formula, space group, theory, alloy formation enthalpy from the P-3m1 parent compounds Na2O and K2O [meV/atom]
K3NaO2, "P-3m1, #164", B3PW91, 8.779
KNa7O4, "P3m1, #156", HSE06 hybrid DFT, -2.596